C [R-3] | GGA-PBE | energy relative to the diamond structure 818.7 meV/atom
Sn [Ia-3] | LDA (VWN) (remark: doubtful: it includes the strain energy of another functional's geometry) | energy relative to the diamond structure 60.67 meV/atom
hexagonal diamond Si | WC (remark: doubtful: it includes the strain energy of another functional's geometry) | energy relative to the diamond structure 9.81 meV/atom